Calculations on the etch step (*O)2SiF2 + HF(g) → (*O)SiF3 + *OH (HF breaking the Si-O back bond; once the site has reacted with 1 HF) on α-quartz SiO2(10-10) surface with 7.6 vicinal Si-OH groups per nm² (periodic slab with a lateral area of 1.31 nm²) with RPBE//r²SCAN+rVV10 (remark: not checked against measurements) yield an initial-state adsorption energy Ead (negative for binding) of -0.46 eV, a reaction energy from separated reactants to product of -0.10 eV and an energy change on forming the product from the separated reactants at the most favourable site identified of -0.35 eV.
Calculations on the ligand transfer F* + HCOOH → HCOO* + HF, which hands HCOO to a top Al atom (originally bonded to 6 F) on α-AlF3(01-12) at its sixfold site (1.92 nm² cell) with RPBE//r²SCAN+rVV10 (remark: not checked against measurements) yield a binding energy of the reactant on the surface before reaction (negative if bound) of -1.16 eV and an energy of reaction between the separated reactants and the separated products of -0.48 eV.
With rev-vdW-DF2//r²SCAN+rVV10, we obtain for the reaction GeH3CH3(g) → GeH2CH3* + H* (dissociative adsorption) at facing atoms of two dimer rows (bare Si and bare Si) on clean Si(001)-2×1 (2.36 nm² cell) (remark: not checked against measurements) a pre-reaction adsorption energy, negative when bound of -0.61 eV.
Calculations on the etch step (*Ge)2(*GeI)GeI + Cl2(g) → (*Ge)2GeICl + *GeICl (Cl2 breaking the Ge-Ge dimer bond) on Ge(100)-(2×1):I with one I on each dimer atom (lateral cell area of 1.28 nm²) with r²SCAN+rVV10 (remark: not checked against measurements) yield a binding energy of the reactant on the surface before reaction (negative if bound) of -0.27 eV, a reaction energy from the separated reactants to the product of -0.41 eV and a minimum ΔE_rxn over the sites sampled (separated reactants → product) of -0.77 eV.
With r²SCAN+rVV10, we obtain for the etch step (*C)3SiF + F(g) → (*C)2SiF2 + *C• (F• breaking the Si-C back bond, from the Si side) on 4H-SiC(0001) with one F on each top Si atom (lateral cell area of 0.98 nm²) (remark: not checked against measurements; on the hexagonally stacked one of this polytype's two terraces) a binding energy of the reactant on the surface before reaction (negative if bound) of -0.08 eV and a reaction energy from the separated reactants to the product of -1.56 eV.
With HSE06-D3(BJ)//r²SCAN+rVV10 with a ωB97M-V cluster correction, we obtain for the reaction Si3H8(g) → SiH(SiH3)2* + H* (dissociative adsorption; SiH(SiH3)2 goes to the Ge atom and H to the Sn atom) at the two atoms of one dimer (bare Ge and bare Sn) on otherwise hydrogen-covered germanium (001)-(2×1) surface (2.56 nm² slab cell) (remark: not checked against measurements) a pre-reaction adsorption energy, negative when bound of -0.77 eV and a reaction energy relative to the separated reactants of -1.91 eV.
With RPBE//r²SCAN+rVV10, we obtain for the etch step (*N)2(*NH)SiBr + HF(g) → (*N)2(*NH)SiF + HBr(g) (HF replacing Br) on β-Si3N4(0001) with 6.0 NH2 and 6.0 NH per nm² (1.50 nm² cell) (remark: not checked against measurements) an initial-state adsorption energy Ead (negative for binding) of -0.47 eV.
Calculations on the etch step (*Ge)2(*SiH)Ge• + HCl(g) → (*Ge)2(*SiH)GeCl + H(g) (the dangling bond taking Cl from HCl) on Si0.5Ge0.5(100)-(2×1), with one H on each dimer atom (1.22 nm² cell) with r²SCAN+rVV10 (remark: not checked against measurements; one random arrangement of the alloy) yield an initial-state adsorption energy Ead (negative for binding) of -0.23 eV, a net energy change from isolated reactants to isolated products of 0.78 eV, an energy of the adsorbed products relative to the separated reactants of 0.75 eV and a desorption energy E_des of the volatile product of 0.03 eV.
Calculations on the ligand transfer F* + Al(CH3)3 → CH3* + AlF(CH3)2, which hands CH3 to a top Al atom (originally bonded to 3 O and 3 F; already with 1 CH3 in place of as many F) on fluorinated alpha-Al2O3(0001), 15.3 F/nm² (lateral cell area of 1.37 nm²) with rev-vdW-DF2//r²SCAN+rVV10 (remark: not checked against measurements) yield a binding energy of the reactant on the surface before reaction (negative if bound) of -0.38 eV and an E_rxn for the most stable form of the surface found, isolated reactants to isolated products of 1.04 eV.
Calculations on the reaction O-SnI3* + H2O → O-SnI2(OH)* + HI (co-reactant's ligand exchange; following O-H* + SnI4 → O-SnI3* + HI; the grafted Sn is bonded to one O and one OH of the surface) on OH-covered bixbyite In2O3(111), bridging OH site density 3.4 per nm² (1.78 nm² slab cell) with RPBE//r²SCAN+rVV10 (remark: not checked against measurements) yield a pre-reaction adsorption energy, negative when bound of -0.43 eV, an E(separated products) − E(separated reactants) of 0.70 eV, a reaction energy ΔE, separated reactants → adsorbed products (before desorption) of 0.77 eV and an energy of desorption of the gaseous product of -0.07 eV.